Calculated properties

* β-ZrF4(100) with one added ZrF4 unit, reaction Zr* + 4 F* + 2 CH3OH(g) → ZrF2(OCH3)2(g) + 2 HF(g) at the added Zr atom (originally bonded to 6 F), 1.54 nm² cell: r2SCAN+rVV10 (remark: this method missed its lab check on which materials etch) overall reaction energy per removed atom 2.87 eV
* a Ge dangling bond (backed by two Si and one Ge) with N in place of the Ge near the interface of SiO2 on relaxed Si0.25Ge0.75(001), 0.9 Å into the Si0.25Ge0.75 from interface 1: HSE (remark: one site in one model; a metastable level; this method missed its lab check) energy of the -1/-2 transition level relative to the valence-band edge of Si$_{0.25}$Ge$_{0.75}$ 0.82 eV
* α-quartz GeO2 (P3121), Li on Ge's site: r2SCAN with HSE06 band edges (remark: such peaks were too low in GaN) emission peak energy for radiative electron capture in charge state 0 1.74 eV
* reactant complex of the gas-phase oxidative addition Cu(acac) + SiH2Cl2 → CuH(SiHCl2)(acac), singlet; acac: acetylacetonate: PBE0-D3(BJ)//ωB97X-D3(BJ) (remark: not checked against measurements) ΔH_298 with respect to the isolated reactants -71.1 kJ mol⁻¹